When a neutral barium vacancy (next to 5 Ag and 2 Ga) in GaAg<sub>3</sub>Ba<sub>4</sub> (Pmm2) (32-atom simulation cell) is calculated with PBEsol, the density of states within about 0.4 eV of the Fermi level is 0.797 states/eV per atom.
We ran N12 on a neutral phosphorus vacancy (next to 4 La and 2 Y) in YLaP<sub>2</sub> (P4/mmm) (32-atom simulation cell) and found that its density of states within about 0.4 eV of the Fermi level is 0.273 states/eV per atom.
We ran r2SCAN on a neutral chromium vacancy (14-fold site) in RhCr<sub>8</sub> (I4/mmm) (27-atom simulation cell) and found that its density of states within about 0.4 eV of the Fermi level is 0.915 states/eV per atom.
When Cu<sub>3</sub>PdPt<sub>2</sub> (P4/mmm) is calculated with LDA, the density of states within about 0.4 eV of the Fermi level is 1.047 states/eV per atom.
When tantalum on the molybdenum site in Ti<sub>2</sub>WMoC<sub>3</sub> (P1, No. 1) (1 in 4) is calculated with HSE06, the density of states within about 0.4 eV of the Fermi level is 0.280 states/eV per atom.
When Ir substituting for Rh in Zr2NbRh (P4/mmm) (1 in 8) is calculated with WC, the density of states within about 0.4 eV of the Fermi level is 1.001 states/eV per atom.
We ran PBEsol on tungsten incorporated on the scandium sublattice (site 2 of 2) in Sc<sub>6</sub>As<sub>5</sub>Te (C2/m) (1/18 substitution) and found that its density of states within about 0.4 eV of the Fermi level is 0.294 states/eV per atom.
When iron incorporated on the ruthenium sublattice in PtRuTa<sub>2</sub> (I4/mmm) (1/8 substitution) is calculated with PBEsol, the density of states within about 0.4 eV of the Fermi level is 0.742 states/eV per atom.
We ran PBEsol on Al<sub>2</sub>Mo<sub>3</sub>CrV<sub>6</sub> (I4mm) and found that its density of states within about 0.4 eV of the Fermi level is 0.883 states/eV per atom, its shear modulus (Hill average) is 75.49 GPa, its Young's modulus (Hill average) is 200.8 GPa, its highest zone-centre vibration of the computed cell is 364.0 cm⁻¹, its energy of mixing from V3Cr2Al and V3Mo2Al in the P4/mmm structure is 12.88 meV/atom and its Poisson's ratio (Hill average) is 0.330.
When a neutral Al-on-Li antisite (next to 8 Al, 2 Li and 2 Mg) in Li3MgAl4 (P-4m2) (32-atom cell) is calculated with PBEsol (remark: doubtful: it relaxed to a cell whose proportions differ from the given one's by over 8%), the density of states within about 0.4 eV of the Fermi level is 0.358 states/eV per atom.
When Ag substituting for Al in Co2FeAl (Fm-3m) (1 in 8) is calculated with r2SCAN, the density of states within about 0.4 eV of the Fermi level is 0.377 states/eV per atom, the spin polarisation near the Fermi level is -13.81 %, the net spin moment of the cell is 43.3 μB and the largest spin moment on one atom is 2.951 μB.
When Hf substituting for Ti in Ti2WNi (Fm-3m) (1 in 16) is calculated with SOGGA, the density of states within about 0.4 eV of the Fermi level is 0.726 states/eV per atom.
We ran TM on Al<sub>5</sub>InN<sub>3</sub>P<sub>3</sub> (P3m1) and found that its density of states within about 0.4 eV of the Fermi level is 0.110 states/eV per atom.
We ran HSE03 on O substituting for Se (site 6 of 6) in Hf4SSe6Te (P3m1) (1 in 24) (remark: doubtful) and found that its density of states within about 0.4 eV of the Fermi level is 0.102 states/eV per atom.
When bismuth incorporated on the tin sublattice (next to 6 S) in SnNbS<sub>3</sub>Se (P3m1) (1/6 substitution) is calculated with rVV10, the density of states within about 0.4 eV of the Fermi level is 0.471 states/eV per atom.
We ran PBEsol on a neutral tantalum vacancy (next to 1 Al, 12 Cr and 3 Ta) in AlCr<sub>7</sub>VTa<sub>3</sub> (P3m1) (36-atom simulation cell) and found that its density of states within about 0.4 eV of the Fermi level is 0.920 states/eV per atom.